Relaxed structures from a DFT study of W on Si's site at the Si core of the Frank partial of vacancy type in SiC (P63mc)

They can include metastable forms and reference structures, such as a clean host or a free molecule. Learned potentials proposed many of the starting structures, and made any amorphous part.

The defect in the dipole's cell (C360Si359W, charge +1, net moment 1 μB), relaxed in r2SCAN:
720
Lattice="15.9459 -19.0004 0.0069 16.0182 19.0004 0.1043 0 0 12.3107" pbc="T T T"
C 15.934 -9.072 0.032
Si 19.471 -8.436 0.049
C 21.251 -8.998 0.052
C 14.195 -6.486 0.051
C 19.479 -6.548 0.072
Si 15.98 -5.929 0.069
Si 21.232 -5.87 0.074
C 16.03 -4.059 0.105
C 21.249 -4.002 0.094
C 10.709 -3.705 0.068
Si 17.792 -3.438 0.11
Si 12.548 -3.334 0.104
C 17.872 -1.565 0.149
C 8.989 2.863 0.12
Si 21.242 3.998 0.147
C 10.688 5.602 0.117
Si 7.117 5.744 0.067
C 16.009 5.929 0.123
C 21.273 5.856 0.105
Si 12.456 6.371 0.12
Si 17.768 6.572 0.115
C 7.125 7.652 0.065
C 12.467 8.25 0.097
C 17.768 8.464 0.091
Si 10.658 8.675 0.088
Si 15.99 9.075 0.091
C 10.661 10.558 0.066
C 12.692 -1.51 0.187
Si 10.981 -0.87 0.236
Si 16.131 -0.935 0.161
Si 21.343 -0.917 0.15
C 16.126 0.93 0.193
Si 14.389 1.55 0.208
Si 19.527 1.554 0.221
C 14.293 3.409 0.163
C 19.49 3.423 0.155
Si 10.733 3.743 0.155
Si 16.03 4.056 0.153
C 11.044 0.918 0.295
C 21.265 0.914 0.301
Si 9.224 1.024 0.399
Si 6.357 0.233 1.224
C 4.493 -0.356 1.346
C 25.263 0.453 1.335
C 7.998 -3.314 1.407
C 2.628 -2.901 1.445
Si 4.458 -2.304 1.419
Si 0.803 0.325 1.43
C 16.783 -16.752 1.471
C 18.617 -14.2 1.521
C 13.23 -14.034 1.502
Si 15.032 -13.484 1.515
Si 20.406 -13.518 1.548
C 15.04 -11.568 1.543
C 9.727 -11.085 1.522
Si 13.285 -10.816 1.538
C 7.943 -8.38 1.502
Si 11.513 -8.141 1.54
C 6.164 -5.67 1.476
Si 7.969 -5.219 1.462
Si 24.224 -1.114 1.537
C 30.91 -0.308 1.547
Si 27.181 0.547 1.498
C 6.349 2.285 1.48
Si 2.667 2.88 1.47
C 20.4 -11.589 1.574
Si 18.607 -10.996 1.562
C 18.596 -9.096 1.581
C 13.264 -8.926 1.556
C 23.923 -8.75 1.601
Si 16.828 -8.456 1.578
Si 22.116 -8.309 1.596
C 16.843 -6.567 1.604
C 22.116 -6.439 1.61
C 11.519 -6.261 1.557
Si 18.608 -5.938 1.614
Si 13.338 -5.829 1.592
Si 23.864 -5.717 1.601
C 18.644 -4.065 1.642
C 13.397 -3.981 1.639
C 23.844 -3.894 1.597
Si 15.181 -3.417 1.65
Si 20.392 -3.407 1.642
Si 9.817 -3.008 1.61
Si 25.497 -2.984 1.593
C 29.121 -2.954 1.579
C 27.362 2.53 1.567
Si 29.189 3.034 1.58
Si 8.038 3.306 1.633
Si 23.869 3.813 1.579
C 8.028 5.217 1.619
C 23.929 5.655 1.59
Si 25.747 6.024 1.611
Si 9.776 6.093 1.647
Si 20.411 6.514 1.643
C 9.795 7.978 1.629
Si 7.98 8.37 1.606
C 15.122 8.42 1.635
C 20.416 8.395 1.621
Si 23.99 8.734 1.61
Si 13.328 8.935 1.632
Si 18.653 9.079 1.625
C 13.319 10.836 1.609
C 18.641 10.977 1.607
Si 11.51 11.289 1.603
Si 22.201 11.421 1.602
Si 16.858 11.631 1.605
C 11.496 13.208 1.59
C 16.841 13.554 1.584
Si 13.223 14.068 1.587
Si 18.639 14.174 1.577
Si 14.982 16.747 1.559
C 15.277 -1.553 1.698
C 20.486 -1.545 1.683
Si 13.549 -0.915 1.724
Si 18.726 -0.938 1.694
Si 16.955 1.563 1.732
C 11.679 3.32 1.706
C 16.894 3.438 1.695
C 22.089 3.363 1.687
Si 13.409 3.988 1.697
Si 18.637 4.058 1.69
C 13.371 5.839 1.663
C 18.639 5.933 1.657
Si 15.124 6.534 1.658
C 9.95 -1.178 1.805
C 13.569 0.926 1.757
C 18.694 0.927 1.751
Si 11.828 1.506 1.809
Si 22.161 1.518 1.871
C 8.765 -0.068 2.047
C 7.282 -0.557 2.612
Si 24.476 1.277 2.825
Si 7.181 -2.507 2.901
Si 3.571 0.307 2.919
C 14.04 -16.69 3.006
Si 15.876 -16.094 3.015
C 15.912 -14.171 3.048
Si 12.379 -13.291 3.047
Si 8.846 -7.842 3.041
C 8.832 -5.944 3.019
Si 5.313 -4.944 3.008
C 5.345 -3.001 2.968
C 1.722 -0.324 2.958
C 28.067 -0.267 3.042
C 3.586 2.238 3
Si 5.405 2.908 3.027
Si 17.713 -13.554 3.063
C 17.715 -11.636 3.094
C 12.381 -11.38 3.071
Si 15.942 -10.967 3.088
Si 21.263 -10.887 3.122
Si 10.635 -10.559 3.063
C 15.934 -9.073 3.109
C 21.251 -8.998 3.129
C 10.599 -8.671 3.073
Si 14.177 -8.363 3.102
Si 19.472 -8.436 3.127
Si 24.797 -8.047 3.141
C 14.195 -6.486 3.129
C 19.48 -6.547 3.149
C 24.799 -6.173 3.138
Si 15.98 -5.929 3.146
Si 10.66 -5.567 3.096
Si 26.52 -5.277 3.135
C 10.709 -3.705 3.146
Si 22.988 -3.322 3.135
C 26.493 -3.342 3.128
Si 28.16 -2.348 3.103
C 23.155 -1.423 3.107
Si 29.971 0.36 3.076
C 24.693 3.094 3.09
Si 26.538 3.335 3.119
C 5.382 4.871 3.08
C 26.597 5.254 3.14
Si 7.117 5.744 3.145
Si 23.069 6.339 3.14
C 7.125 7.652 3.143
C 23.074 8.211 3.146
C 10.662 10.558 3.144
C 21.303 10.851 3.144
C 15.974 10.979 3.148
Si 14.175 11.543 3.145
Si 19.537 11.589 3.142
C 14.15 13.485 3.127
C 19.528 13.508 3.12
Si 15.931 14.183 3.12
C 15.905 16.115 3.1
Si 17.731 16.75 3.087
Si 21.233 -5.869 3.152
C 16.03 -4.059 3.183
C 21.252 -4.001 3.171
Si 17.792 -3.438 3.188
Si 12.548 -3.334 3.182
C 17.871 -1.565 3.227
Si 16.13 -0.935 3.239
Si 21.356 -0.915 3.225
C 8.989 2.863 3.198
C 14.293 3.409 3.241
C 19.49 3.423 3.232
Si 10.733 3.743 3.233
Si 21.242 3.996 3.222
Si 16.03 4.056 3.23
C 10.688 5.602 3.195
C 16.009 5.929 3.201
C 21.273 5.855 3.183
Si 12.456 6.371 3.197
Si 17.767 6.572 3.193
C 12.467 8.249 3.175
C 17.767 8.464 3.169
Si 10.658 8.675 3.165
Si 21.318 8.962 3.156
Si 15.99 9.075 3.169
C 12.692 -1.51 3.265
Si 10.981 -0.87 3.314
C 16.125 0.93 3.271
Si 14.388 1.55 3.286
Si 19.537 1.553 3.297
C 11.044 0.918 3.373
C 21.278 0.916 3.375
Si 9.224 1.024 3.477
Si 6.357 0.232 4.301
C 4.494 -0.356 4.424
C 25.256 0.459 4.41
C 16.781 -16.752 4.548
Si 7.969 -5.219 4.54
C 7.998 -3.314 4.484
C 2.628 -2.901 4.523
Si 4.458 -2.304 4.496
Si 0.793 0.325 4.504
Si 2.665 2.879 4.548
C 18.616 -14.2 4.598
C 13.23 -14.036 4.58
Si 15.03 -13.485 4.592
Si 20.406 -13.519 4.626
C 15.039 -11.569 4.621
C 9.728 -11.092 4.597
Si 18.606 -10.996 4.64
Si 13.285 -10.818 4.615
C 13.264 -8.928 4.633
C 7.944 -8.381 4.579
Si 11.513 -8.141 4.617
C 11.519 -6.261 4.635
C 6.164 -5.67 4.554
C 29.11 -2.937 4.647
Si 24.227 -1.11 4.613
C 30.891 -0.307 4.618
Si 27.18 0.539 4.555
C 6.348 2.285 4.558
C 27.362 2.525 4.643
Si 14.974 16.752 4.634
C 20.399 -11.589 4.652
C 18.596 -9.097 4.659
C 23.923 -8.751 4.678
Si 16.828 -8.456 4.655
Si 22.116 -8.309 4.673
C 16.843 -6.567 4.682
C 22.117 -6.439 4.687
Si 18.608 -5.938 4.691
Si 13.339 -5.829 4.67
Si 23.864 -5.717 4.677
C 18.645 -4.064 4.719
C 13.397 -3.981 4.716
C 23.844 -3.894 4.673
Si 15.181 -3.417 4.727
Si 20.393 -3.406 4.718
Si 9.817 -3.008 4.688
Si 25.497 -2.982 4.67
Si 29.187 3.031 4.655
Si 8.038 3.306 4.711
Si 23.87 3.808 4.651
C 8.028 5.216 4.697
C 23.929 5.652 4.665
C 13.371 5.839 4.741
C 18.639 5.933 4.735
Si 25.749 6.013 4.681
Si 9.776 6.093 4.725
Si 15.124 6.534 4.736
Si 20.41 6.514 4.719
C 9.795 7.978 4.707
Si 7.98 8.37 4.684
C 15.122 8.42 4.712
C 20.415 8.395 4.699
Si 23.991 8.732 4.686
Si 13.328 8.935 4.709
Si 18.653 9.079 4.703
C 13.318 10.835 4.686
C 18.641 10.977 4.684
Si 11.51 11.29 4.68
Si 22.201 11.421 4.68
Si 16.858 11.631 4.682
C 11.496 13.209 4.667
C 16.842 13.554 4.662
Si 13.218 14.078 4.66
Si 18.64 14.174 4.655
C 15.277 -1.553 4.775
C 20.49 -1.544 4.757
Si 13.549 -0.915 4.802
Si 18.728 -0.938 4.769
C 13.569 0.926 4.835
C 18.696 0.927 4.825
Si 16.957 1.562 4.808
C 11.679 3.32 4.784
C 16.894 3.438 4.772
C 22.087 3.364 4.764
Si 13.409 3.988 4.775
Si 18.637 4.058 4.766
C 9.95 -1.178 4.882
Si 11.829 1.506 4.886
Si 22.16 1.519 4.951
C 8.765 -0.068 5.125
C 7.282 -0.557 5.69
Si 24.465 1.279 5.886
C 5.345 -3.001 6.046
Si 7.181 -2.507 5.979
C 1.719 -0.325 6.032
Si 3.569 0.306 5.995
C 14.037 -16.691 6.085
Si 15.874 -16.095 6.092
C 15.91 -14.172 6.126
Si 17.712 -13.555 6.141
Si 12.379 -13.292 6.123
C 12.381 -11.381 6.149
Si 10.635 -10.56 6.138
C 10.599 -8.672 6.149
Si 8.846 -7.842 6.118
C 8.832 -5.945 6.097
Si 5.313 -4.944 6.085
C 28.057 -0.269 6.122
C 3.585 2.237 6.078
Si 5.405 2.908 6.105
C 17.715 -11.637 6.171
Si 15.941 -10.968 6.165
Si 21.263 -10.887 6.199
C 15.934 -9.073 6.187
C 21.25 -8.998 6.207
Si 14.177 -8.363 6.179
Si 19.471 -8.436 6.204
Si 24.797 -8.048 6.218
C 14.195 -6.486 6.206
C 19.479 -6.548 6.227
C 24.799 -6.175 6.215
Si 15.98 -5.929 6.224
Si 21.233 -5.869 6.229
Si 10.66 -5.567 6.173
Si 26.52 -5.278 6.212
C 21.251 -4.001 6.248
C 10.709 -3.705 6.223
Si 22.987 -3.323 6.21
C 26.492 -3.344 6.206
Si 28.157 -2.348 6.18
C 23.152 -1.424 6.182
Si 29.963 0.359 6.153
C 24.692 3.096 6.166
Si 26.535 3.335 6.186
C 5.381 4.87 6.158
C 26.597 5.253 6.216
Si 7.117 5.744 6.222
Si 23.068 6.339 6.214
C 7.125 7.652 6.22
C 23.074 8.211 6.223
C 17.768 8.464 6.246
Si 10.658 8.675 6.242
Si 21.318 8.962 6.233
Si 15.99 9.075 6.246
C 10.662 10.558 6.221
C 21.303 10.851 6.221
C 15.974 10.978 6.225
Si 14.175 11.543 6.219
Si 19.537 11.588 6.219
C 14.149 13.485 6.199
C 19.528 13.508 6.198
Si 15.93 14.183 6.196
C 15.903 16.115 6.174
Si 17.73 16.75 6.163
C 16.03 -4.059 6.26
Si 17.792 -3.438 6.264
Si 12.548 -3.334 6.259
C 17.872 -1.565 6.303
C 12.692 -1.51 6.342
Si 16.131 -0.935 6.315
Si 21.354 -0.916 6.302
C 16.127 0.93 6.348
C 8.989 2.863 6.276
C 14.294 3.409 6.318
C 19.489 3.423 6.309
Si 10.733 3.743 6.31
Si 21.239 4 6.296
Si 16.03 4.056 6.308
C 10.688 5.602 6.272
C 16.009 5.929 6.279
C 21.272 5.858 6.259
Si 12.456 6.371 6.275
Si 17.768 6.572 6.27
C 12.467 8.249 6.253
Si 10.981 -0.87 6.392
Si 14.389 1.55 6.363
Si 19.533 1.553 6.373
C 11.044 0.918 6.45
C 21.272 0.916 6.45
Si 9.224 1.024 6.554
Si 6.357 0.232 7.378
C 4.493 -0.356 7.5
C 25.241 0.459 7.479
C 16.78 -16.753 7.626
C 6.164 -5.67 7.632
Si 7.969 -5.219 7.618
C 7.998 -3.314 7.562
C 2.628 -2.901 7.6
Si 4.458 -2.304 7.573
Si 0.797 0.325 7.58
Si 27.157 0.552 7.611
C 6.348 2.285 7.635
Si 2.666 2.879 7.625
C 18.616 -14.2 7.676
C 13.228 -14.036 7.659
Si 15.03 -13.485 7.669
Si 20.406 -13.519 7.703
C 15.039 -11.569 7.699
C 20.399 -11.589 7.73
C 9.727 -11.089 7.674
Si 18.606 -10.996 7.717
Si 13.285 -10.817 7.692
C 18.596 -9.097 7.736
C 13.264 -8.927 7.711
Si 16.828 -8.456 7.732
C 7.943 -8.38 7.657
Si 11.513 -8.141 7.694
C 11.519 -6.261 7.712
Si 13.338 -5.829 7.747
C 23.843 -3.898 7.749
Si 25.495 -2.986 7.746
C 29.116 -2.955 7.716
Si 24.221 -1.115 7.687
C 30.896 -0.309 7.692
C 27.358 2.526 7.723
Si 29.186 3.032 7.731
Si 23.866 3.814 7.722
C 23.928 5.656 7.741
C 11.495 13.206 7.744
C 16.841 13.554 7.738
Si 13.221 14.067 7.733
Si 18.639 14.173 7.732
Si 14.976 16.746 7.71
C 23.923 -8.751 7.756
Si 22.116 -8.31 7.751
C 16.843 -6.567 7.759
C 22.116 -6.44 7.765
Si 18.608 -5.938 7.769
Si 23.863 -5.72 7.753
C 18.644 -4.065 7.797
C 13.397 -3.981 7.794
Si 15.181 -3.417 7.805
Si 20.392 -3.407 7.795
Si 9.817 -3.008 7.766
C 20.486 -1.545 7.834
Si 18.726 -0.938 7.846
Si 8.038 3.306 7.788
C 22.083 3.371 7.838
Si 18.637 4.058 7.844
C 8.028 5.216 7.774
C 13.371 5.839 7.819
C 18.639 5.933 7.813
Si 25.747 6.019 7.754
Si 9.776 6.093 7.803
Si 15.124 6.534 7.814
Si 20.411 6.514 7.797
C 9.795 7.978 7.784
Si 7.98 8.37 7.761
C 15.123 8.42 7.79
C 20.416 8.395 7.777
Si 23.991 8.733 7.763
Si 13.328 8.935 7.787
Si 18.653 9.079 7.78
C 13.319 10.836 7.763
C 18.641 10.977 7.762
Si 11.51 11.289 7.757
Si 22.201 11.421 7.757
Si 16.858 11.63 7.759
C 15.277 -1.553 7.852
Si 13.55 -0.915 7.879
C 13.569 0.926 7.912
C 18.697 0.928 7.905
Si 16.957 1.563 7.887
C 11.679 3.32 7.861
C 16.895 3.438 7.851
Si 13.409 3.988 7.852
C 9.95 -1.178 7.96
Si 11.829 1.506 7.964
Si 22.143 1.528 8.018
C 8.765 -0.068 8.202
C 7.282 -0.557 8.767
Si 24.418 1.298 8.918
C 5.345 -3.001 9.123
Si 7.181 -2.507 9.056
C 1.721 -0.325 9.109
Si 3.571 0.306 9.072
C 14.035 -16.69 9.163
Si 15.879 -16.093 9.17
C 15.911 -14.171 9.204
Si 17.714 -13.554 9.218
Si 12.381 -13.286 9.2
C 17.715 -11.636 9.249
C 12.381 -11.378 9.227
Si 15.942 -10.966 9.242
Si 10.635 -10.559 9.216
C 10.599 -8.671 9.227
Si 8.845 -7.842 9.196
C 8.832 -5.945 9.174
Si 5.312 -4.944 9.163
C 28.078 -0.333 9.18
Si 29.993 0.362 9.231
C 3.586 2.238 9.155
Si 5.405 2.908 9.182
C 24.688 3.1 9.238
C 5.382 4.871 9.235
Si 17.731 16.749 9.24
Si 21.263 -10.887 9.277
C 15.934 -9.072 9.264
C 21.25 -8.998 9.285
Si 14.177 -8.362 9.257
Si 19.471 -8.436 9.282
Si 24.796 -8.048 9.296
C 14.195 -6.486 9.283
C 19.479 -6.548 9.305
C 24.797 -6.175 9.293
Si 15.98 -5.929 9.301
Si 21.232 -5.871 9.306
Si 10.66 -5.567 9.251
Si 26.517 -5.286 9.29
C 16.03 -4.059 9.338
C 21.248 -4.004 9.326
C 10.709 -3.705 9.301
Si 17.792 -3.438 9.342
C 26.489 -3.353 9.283
Si 12.548 -3.334 9.337
Si 22.983 -3.33 9.284
Si 28.164 -2.4 9.251
C 23.138 -1.437 9.252
Si 26.523 3.363 9.251
C 26.595 5.268 9.291
C 10.688 5.602 9.35
Si 7.117 5.744 9.3
C 21.273 5.857 9.339
Si 23.07 6.339 9.293
Si 17.768 6.572 9.348
C 7.125 7.652 9.298
C 12.467 8.25 9.33
C 23.075 8.211 9.301
C 17.768 8.464 9.324
Si 10.658 8.675 9.32
Si 21.318 8.962 9.311
Si 15.99 9.075 9.324
C 10.661 10.558 9.299
C 21.303 10.851 9.299
C 15.975 10.978 9.303
Si 14.175 11.542 9.298
Si 19.537 11.588 9.297
C 14.149 13.484 9.278
C 19.528 13.508 9.275
Si 15.931 14.181 9.274
C 15.904 16.113 9.252
C 17.872 -1.565 9.381
C 12.692 -1.51 9.42
Si 16.13 -0.935 9.393
Si 21.347 -0.918 9.377
C 16.125 0.93 9.425
Si 14.388 1.55 9.441
C 8.989 2.863 9.353
C 14.294 3.409 9.396
C 19.491 3.423 9.388
Si 10.733 3.743 9.388
Si 21.241 4 9.375
Si 16.03 4.056 9.386
C 16.01 5.929 9.356
Si 12.456 6.371 9.353
Si 10.981 -0.87 9.469
C 11.044 0.918 9.528
C 21.281 0.916 9.532
Si 19.534 1.554 9.454
Si 9.224 1.024 9.632
Si 6.357 0.232 10.456
C 25.115 0.46 10.52
C 7.998 -3.314 10.64
C 4.493 -0.356 10.578
C 16.783 -16.752 10.703
C 13.234 -14.025 10.737
Si 15.036 -13.479 10.748
C 7.943 -8.38 10.735
C 6.164 -5.67 10.71
Si 7.969 -5.219 10.695
C 2.628 -2.901 10.677
Si 4.458 -2.304 10.651
Si 0.803 0.325 10.658
W 27.133 0.545 10.739
C 6.349 2.285 10.713
Si 2.668 2.88 10.703
C 18.616 -14.2 10.753
Si 20.406 -13.518 10.781
C 15.041 -11.565 10.776
C 20.399 -11.589 10.807
C 9.727 -11.088 10.753
Si 18.607 -10.996 10.795
Si 13.286 -10.815 10.77
C 18.596 -9.097 10.814
C 13.264 -8.926 10.788
C 23.923 -8.751 10.834
Si 16.828 -8.456 10.81
Si 22.116 -8.309 10.829
Si 11.513 -8.141 10.772
C 16.842 -6.567 10.837
C 22.117 -6.438 10.843
C 11.519 -6.261 10.79
Si 18.607 -5.938 10.847
Si 13.338 -5.829 10.825
Si 23.864 -5.716 10.833
C 23.843 -3.889 10.83
Si 9.817 -3.008 10.843
Si 25.5 -2.98 10.825
C 29.116 -2.953 10.803
Si 24.169 -1.133 10.771
C 30.905 -0.311 10.77
C 27.345 2.615 10.821
Si 29.203 3.048 10.812
Si 23.872 3.81 10.804
C 23.929 5.653 10.821
Si 25.747 6.021 10.839
Si 7.98 8.37 10.839
Si 23.991 8.734 10.842
C 13.319 10.835 10.842
C 18.641 10.977 10.84
Si 11.51 11.288 10.835
Si 22.2 11.421 10.835
Si 16.858 11.63 10.837
C 11.496 13.205 10.823
C 16.841 13.554 10.817
Si 13.222 14.064 10.816
Si 18.639 14.173 10.81
Si 14.98 16.744 10.789
C 18.644 -4.065 10.875
C 13.397 -3.981 10.872
Si 15.181 -3.417 10.882
Si 20.392 -3.408 10.873
C 15.277 -1.553 10.93
C 20.486 -1.545 10.913
Si 18.725 -0.938 10.925
Si 8.038 3.306 10.866
C 11.679 3.32 10.939
C 16.895 3.439 10.928
C 22.088 3.364 10.92
Si 13.409 3.988 10.93
Si 18.637 4.058 10.923
C 8.028 5.217 10.852
C 13.371 5.839 10.896
C 18.639 5.933 10.89
Si 9.776 6.093 10.88
Si 15.124 6.534 10.891
Si 20.411 6.514 10.876
C 9.795 7.978 10.862
C 15.123 8.42 10.868
C 20.416 8.395 10.854
Si 13.328 8.935 10.865
Si 18.653 9.079 10.858
C 9.95 -1.178 11.037
Si 13.55 -0.915 10.957
C 13.569 0.926 10.99
C 18.694 0.927 10.981
Si 11.829 1.506 11.042
Si 16.955 1.562 10.963
Si 22.134 1.528 11.116
C 8.765 -0.068 11.28
C 7.282 -0.557 11.845
Si 7.181 -2.507 12.134
Si 24.442 1.291 12.103
C 14.041 -16.689 12.239
Si 15.88 -16.092 12.249
Si 5.312 -4.944 12.241
C 5.345 -3.001 12.201
C 1.722 -0.324 12.189
Si 3.571 0.307 12.151
C 3.586 2.238 12.233
C 15.913 -14.17 12.281
Si 17.714 -13.553 12.296
Si 12.382 -13.282 12.283
C 17.716 -11.636 12.327
C 12.383 -11.375 12.305
Si 15.942 -10.966 12.321
Si 10.635 -10.559 12.296
C 10.599 -8.671 12.305
Si 14.177 -8.362 12.335
Si 8.845 -7.842 12.274
C 8.832 -5.944 12.252
Si 10.66 -5.567 12.329
C 23.14 -1.425 12.348
C 28.121 -0.324 12.308
Si 30.009 0.357 12.315
Si 5.406 2.909 12.26
C 24.695 3.103 12.324
C 5.382 4.871 12.313
C 15.905 16.114 12.331
Si 17.732 16.75 12.319
Si 21.263 -10.887 12.355
Si 24.796 -8.047 12.374
C 24.798 -6.173 12.371
Si 26.52 -5.283 12.368
Si 22.983 -3.326 12.371
C 26.494 -3.345 12.362
Si 28.175 -2.395 12.351
Si 26.528 3.38 12.375
C 26.595 5.279 12.383
Si 23.07 6.339 12.373
C 23.075 8.211 12.379
Si 21.319 8.962 12.389
C 21.303 10.851 12.377
C 15.975 10.978 12.381
Si 14.175 11.542 12.377
Si 19.537 11.589 12.375
C 14.15 13.484 12.359
C 19.528 13.509 12.353
Si 15.931 14.182 12.353
